Calculated properties

DFT (PBEsol) run on BaTiAs2O8 (P-3, trigonal), (0001) plane strained biaxially by +3% finished: calculated Eg^dir = 2.857 eV